Simulation summary

[r2SCAN ΔSCF on HSE06 geometries] SiO2 on Si(001) under 1.5% biaxial tension, O atom (bonded to 2 Si at 1.62 to 1.69 Å with an angle of 154°; 2.2 Å from the defect's centre; 1.9 Å into the Si from the interface) at a Si vacancy (charge -1; spin moment 1 μB; 2.1 Å into the Si from the interface) in a stack (remark: atoms' shifts narrowly missed their lab check; one small model of the interface; the mean of any spin-split line; atoms move off their sites): O 1s binding energy shift with respect to the same atom without the defect = -1.06 eV
[r2SCAN ΔSCF on HSE06 geometries] HfO₂/SiO₂ on strained Si₀.₅Ge₀.₅(001) with the in-plane lattice constant of Si, O atom (bonded to 2 Si at 1.60 Å with an angle of 158°; 4.2 Å from the defect's centre; 3.0 Å into the amorphous SiO2 from the SiO2/HfO2 interface nearest the channel's upper face) at a Si dangling bond (backed by two Si and one Ge) with added F (charge 0; 0.2 Å into the amorphous SiO2 from the Si0.5Ge0.5/SiO2 interface at the channel's upper face) in a stack (remark: atoms' shifts narrowly missed their lab check; one small model of the interface; the alloy is an ordered stand-in): O 1s binding energy shift with respect to the same atom without the defect = -0.04 eV
[r2SCAN ΔSCF] amorphous In-Zn oxide (In:Zn = 1:2), O atom (neighbours Zn at 1.90 Å (which has 4 O), Zn at 1.91 Å (4 O), Zn at 1.92 Å (4 O); 2.16 Å from the defect) at an O vacancy (charge 0; the missing O was bonded to 2 In and 2 Zn; nearest metals Zn at 2.1 Å, Zn at 2.2 Å, In at 2.3 Å, In at 2.6 Å and Zn at 3.3 Å) (remark: not checked against measurements; a learned potential made the glass): O 1s XPS binding energy shift vs. the mean over O atoms in the defect-free film = -0.53 eV
[HSE06 ΔSCF on r2SCAN geometries] amorphous oxide of In and Ga in the atomic ratio 2:1, O atom (neighbours Ga at 1.87 Å (which has 4 O), Ga at 1.91 Å (4 O), In at 2.33 Å (6 O), In at 2.37 Å (7 O); 3.96 Å from the defect) at an O vacancy (charge 0; the missing O was bonded to 3 In and 1 Ga; nearest metals In at 2.0 Å, In at 2.1 Å, In at 2.1 Å, Ga at 2.3 Å and Ga at 4.0 Å) (remark: not checked against measurements; a learned potential made the glass; it may ionize in a larger cell): O 1s XPS binding energy shift vs. the mean over O atoms in the defect-free film = 0.38 eV
[HSE06 ΔSCF on r2SCAN geometries] amorphous Ga-Zn oxide (Ga:Zn = 5:1), O atom (neighbours Ga at 1.81 Å (which has 3 O), Zn at 1.89 Å (4 O), Ga at 2.00 Å (5 O); 2.78 Å from the defect) at an O vacancy holding one H (charge +1; as H on metal; the missing O was bonded to 3 Ga; nearest metals Ga at 1.6 Å, Ga at 2.0 Å, Ga at 3.0 Å, Ga at 3.1 Å and Zn at 3.3 Å) (remark: not checked against measurements; a learned potential made the glass; includes a lasting rearrangement of the glass; without the cell's charged background, about 0.2 eV higher per unit of positive charge): O 1s XPS binding energy shift vs. the mean over O atoms in the defect-free film = -0.62 eV
[PBEsol ΔSCF on r2SCAN+rVV10 geometries] adsorbate-free Mo(110), O atom (bonded to C and Hf) of intact adsorbed Hf(OtBu)4, 0.65 nm⁻² coverage (remark: not checked against measurements): core-level O 1s binding-energy shift (relative to O bonded to C and Hf in gaseous Hf(OtBu)4, after adding the adsorbate-free surface's work function) = -0.42 eV
[r2SCAN ΔSCF on HSE06 geometries] amorphous ZrO₂ film on amorphous Al₂O₃, O atom (bonded to 4 Zr at 2.08 to 2.36 Å; 2.3 Å from the defect's centre; 5.9 Å into the amorphous ZrO2 from the interface) at an O vacancy (charge 0; 5.6 Å into the amorphous ZrO2 from the interface) in a stack (remark: atoms' shifts narrowly missed their lab check; one small model of the interface): O 1s binding energy shift with respect to the same atom without the defect = 0.07 eV
[HSE06 ΔSCF on HSE06+D3(BJ) geometries] amorphous HfO₂/monolayer MoS₂ stack, O atom (bonded to 4 Hf at 2.06 to 2.44 Å; 4.2 Å from the defect's centre; 4.0 Å into the amorphous HfO2 from the other interface) at an O vacancy (charge +2; 6.1 Å into the amorphous HfO2 from the interface) in a stack (remark: atoms' shifts narrowly missed their lab check; one small model of the interface; includes a wider rearrangement of the stack): core-level shift (CLS) of O 1s from its mean binding energy inside the pristine (defect-free) amorphous HfO₂ = 0.67 eV
[r2SCAN ΔSCF] hexagonal La₂O₃, hafnium–silicon complex (Hf(La)–Si(La)), charge +2, atom: O with 1 Si at 1.68 Å, 1 Hf at 2.17 Å and 2 La at 2.55 Å, 1.7 Å from the defect (remark: such values missed their lab check): O 1s XPS chemical shift vs. the equivalent site in the defect-free crystal = 1.68 eV, O 1s core-level binding energy shift relative to the average over O sites in the perfect crystal = 1.81 eV, initial-state contribution to the O 1s core-level shift relative to the same site in the perfect crystal = 0.97 eV, final-state term of the O 1s CLS (referenced to the equivalent site in the defect-free bulk) = 0.71 eV
[r2SCAN ΔSCF on r2SCAN+rVV10 geometries] hydroxylated α-Al2O3(0001), with 15.3 bridging OH per nm², O atom (in a molecule with no bond to the surface; bonded to C and Si; accepting 2 H bonds from O) of intact adsorbed SiMe3(OEt), coverage 0.73 per nm² (remark: not checked against measurements): core-level O 1s binding-energy shift (relative to O bonded to C and Si in gaseous SiMe3(OEt)) = -0.53 eV, initial-state part of the O 1s shift (relative to O bonded to C and Si in gaseous SiMe3(OEt)) = 0.43 eV, final-state (screening) part of the O 1s shift (relative to O bonded to C and Si in gaseous SiMe3(OEt)) = -0.96 eV
[LAK ΔSCF on r2SCAN geometries] amorphous oxide of Ga and Zn in the atomic ratio 2:1, O atom (neighbours Ga at 1.92 Å (which has 5 O), Ga at 1.94 Å (3 O), Zn at 2.02 Å (4 O), Zn at 2.05 Å (4 O); 2.94 Å from the defect) at an O vacancy holding one H (charge +1; as H on metal; the missing O was bonded to 2 Ga and 2 Zn; nearest metals Ga at 2.2 Å, Zn at 2.4 Å, Ga at 2.4 Å, Zn at 2.6 Å and Ga at 3.5 Å) (remark: not checked against measurements; a learned potential made the glass; without the cell's charged background, about 0.2 eV higher per unit of positive charge): O 1s XPS binding energy shift vs. the mean over O atoms in the defect-free film = -0.02 eV
[PBEsol ΔSCF on r2SCAN geometries] monoclinic HfO₂, scandium–tin complex (Sc(Hf)–Sn(Hf)), charge -1, atom: O with 1 Sn at 2.08 Å, 2 Hf at 2.16 to 2.21 Å and 1 Sc at 2.33 Å, 2.1 Å from the defect (remark: such values missed their lab check): O 1s XPS chemical shift vs. the equivalent site in the defect-free crystal = -0.25 eV, O 1s core-level binding energy shift relative to the average over O sites in the perfect crystal = -0.02 eV